Calculated properties

At the ωB97X-D3(BJ) level, gaseous Ni(MeCp)H⁺ (doublet, cation of: hydrido(methylcyclopentadienyl)nickel) shows a center-to-ligand d_min(Ni–C) of 2.023 angstrom, a longest Ni–C distance from the central atom to a ligand of 2.173 angstrom, a center–ligand internuclear distance R(Ni–H) of 1.462 angstrom and a H-Ni-MeCp angle of 118 degrees.
According to ωB97X-D3(BJ), gaseous Ni(CO)2(py)⁺ (doublet, cation of: dicarbonyl(pyridine)nickel) has a center-to-ligand d_min(Ni–C) of 1.919 angstrom, a longest Ni–C distance from the central atom to a ligand of 1.942 angstrom, a r(Ni-N) of 1.967 angstrom, a C–Ni–C valence angle of 102 °, a smallest angle between Ni–C and Ni–N bonds at the same Ni atom of 106 ° and a maximum bond angle θ(C-Ni-N) of 152 °.
At the ωB97X-D3(BJ) level, gaseous Ni(MeCp)(OH) (name: hydroxo(methylcyclopentadienyl)nickel) shows a center-to-ligand d_min(Ni–C) of 2.147 angstrom, a longest Ni–C distance from the central atom to a ligand of 2.185 angstrom, a r(Ni-O) of 1.761 angstrom and a MeCp-Ni-O angle of 164 degrees.
At the PBE0-D3(BJ) level, gaseous NiMe2(cod) (cod: 1,5-cyclooctadiene) shows a shortest Ni-C bond length (center to ligand) of 1.921 angstrom, a longest Ni-C bond length, centre to ligand of 2.157 angstrom, a central Ni atomic charge from intrinsic atomic orbitals of 0.77 e and a Q_Bader of the central Ni of 0.57 e.
According to ωB97X-D3(BJ), gaseous Ni(MeCp)H (name: hydrido(methylcyclopentadienyl)nickel) has a center-to-ligand d_min(Ni–C) of 2.164 angstrom, a longest Ni–C distance from the central atom to a ligand of 2.198 angstrom, a center–ligand internuclear distance R(Ni–H) of 1.540 angstrom and a H-Ni-MeCp angle of 145 degrees.
At the ωB97X-D3(BJ) level, gaseous Ni(MeCp)(OH)⁻ (doublet, anion of: hydroxo(methylcyclopentadienyl)nickel) shows a center-to-ligand d_min(Ni–C) of 2.057 angstrom, a longest Ni–C distance from the central atom to a ligand of 2.690 angstrom, a r(Ni-O) of 1.850 angstrom and a MeCp-Ni-O angle of 160 degrees.